First-principles data

Formula  Space group  Case  Method  Mean distance to the closest neighbouring atom [Å]  Slab thickness d between the centres of the outermost atoms [Å]  min. internuclear distance [Å]
iron antimonide Fe2Sb3  R-3c, rhombohedral  (10-11)-oriented surface, 7.8 Å film  PBEsol  2.476  6.645  2.407